Simulation summary

[r2SCAN on HSE06 geometries] BN (F-43m), vacancy of N, charge +2, spin 1/2, about Td symmetry, nucleus: B with 4 N at 1.54 to 1.61 Å, 2.39 Å from the atom with the most spin, mean of 12 alike: quadrupole coupling eQVzz/h of ¹¹B = 0.78 MHz, net spin on the atom (in its Voronoi cell) = 0.005 electrons